First-principles data

HSE06 on r2SCAN geometries run on amorphous InGaZnO4, Ga atom (bonded to 4 O; 3.18 Å from the defect) at an O vacancy holding one H (charge +1; as H on metal; the missing O was bonded to 2 Ga and 1 Zn; nearest metals Zn at 2.2 Å, Ga at 2.2 Å, Ga at 2.4 Å, Zn at 2.8 Å and Ga at 3.2 Å) (remark: such values missed their lab check; a learned potential made the glass) finished: quadrupole coupling C_Q of ⁷¹Ga = -18.9 MHz